Within DFT (PBEsol), CaO6PbTi2 in P4/mmm, no. 123 is found to have a density of 6.227 g/cm³, a mean distance to the nearest neighbour of 2.089 Å, a lattice constant a of 3.881 Å, a lattice constant c of 7.773 Å and a mean distance from the Ti site to its 6 nearest neighbours of 1.942 Å.